First-principles data

Formula	Theory	Minimum bond length from adsorbed-species silicon to surface ruthenium [angstrom]	Minimum bond length from adsorbed-species hydrogen to surface ruthenium [angstrom]	Longest fluorine-silicon bond length in the adsorbate [angstrom]	Intramolecular Si–H bond length of the adsorbed species [angstrom]
SiHF2/Ru(0001)	rev-vdW-DF2	2.37	1.68	1.62	1.88